Computed values

Within GGA-PBEsol, Lu₆WO₁₂ (R3̄) is found to have a highest phonon frequency at q = 0 for the cell used in the calculation of 789.6 cm⁻¹.

HgTe (P4₂/mnm) was studied in Stillinger-Weber (force field), where its highest phonon frequency at q = 0 for the cell used in the calculation equals 202.9 cm⁻¹.

Li₃RhO₄ (Cmmm) (-1% biaxial strain parallel to (010)) was studied in r²SCAN, where its highest phonon frequency at q = 0 for the cell used in the calculation equals 682.3 cm⁻¹, its largest local spin magnetic moment μ_spin equals 0.922 μ_B, its energy relative to the unstrained structure equals 1.029 meV atom⁻¹ and its average in-plane normal stress (+ tensile, − compressive) equals -1.929 GPa.

PdPtAg₂ (F222) was studied in EAM (force field), where its highest phonon frequency at q = 0 for the cell used in the calculation equals 208.5 cm⁻¹ and its alloy formation enthalpy from the I41/amd parent compounds PdAg and PtAg equals 34.66 meV atom⁻¹.

KBrCl₂ (R3̄m) was studied in r²SCAN, where its highest phonon frequency at q = 0 for the cell used in the calculation equals 271.6 cm⁻¹ and its alloy formation enthalpy from the R3̄m parent compounds KBr₃ and KCl₃ equals -82.80 meV atom⁻¹.

BaGa2Po4 (I422) was studied in r²SCAN, where its highest phonon frequency at q = 0 for the cell used in the calculation equals 203.8 cm⁻¹.

Sr₂Ti₂SnO₈ (C2/m) was studied in HSE, where its highest phonon frequency at q = 0 for the cell used in the calculation equals 690.7 cm⁻¹.

SrMg2Sb2 (I4/mmm) was studied in PET-OMAD-S (machine-learned potential), where its highest phonon frequency at q = 0 for the cell used in the calculation equals 303.5 cm⁻¹.

Within r2SCAN+D3(BJ), Hg4At3Br5 (Cm) is found to have a highest phonon frequency at q = 0 for the cell used in the calculation of 231.4 cm⁻¹ and an alloy formation enthalpy from the Cmc21 parent compounds HgAt₂ and HgBr₂ of 8.125 meV atom⁻¹.

Within GGA-PBEsol, Ga₅Al₃Sb₂As₆ (Amm2) is found to have a highest phonon frequency at q = 0 for the cell used in the calculation of 361.7 cm⁻¹ and an alloy formation enthalpy from the Amm2 parent compounds Ga₅Al₃Sb₈ and Ga₅Al₃As₈ of 14.56 meV atom⁻¹.

Within HSE, ordered Cd₀.₅Zn₀.₅Te (Cm) is found to have a highest phonon frequency at q = 0 for the cell used in the calculation of 172.2 cm⁻¹.

Tl₂In₃Cl₂Br₃ (Cm) was studied in r²SCAN, where its highest phonon frequency at q = 0 for the cell used in the calculation equals 121.1 cm⁻¹.

Mg4ZnS3Se2 (Cm) was studied in HSE, where its highest phonon frequency at q = 0 for the cell used in the calculation equals 360.0 cm⁻¹ and its alloy formation enthalpy from the Cm parent compounds Zn₅S₃Se₂ and Mg₅S₃Se₂ equals 9.367 meV atom⁻¹.

ScInO₃ (Pmn2₁) was studied in r²SCAN, where its highest phonon frequency at q = 0 for the cell used in the calculation equals 642.1 cm⁻¹.

HfTiRh2As2 (P-4m2) was studied in HSE, where its highest phonon frequency at q = 0 for the cell used in the calculation equals 275.0 cm⁻¹ and its alloy formation enthalpy from the F4̄3m parent compounds TiRhAs and HfRhAs equals 10.08 meV atom⁻¹.

B₂Al₂NAsP₂ (C2) was studied in HSE, where its highest phonon frequency at q = 0 for the cell used in the calculation equals 833.7 cm⁻¹ and its alloy formation enthalpy from the C2 parent compounds B₂Al₂NP₃ and B₂Al₂NAs₃ equals -19.08 meV atom⁻¹.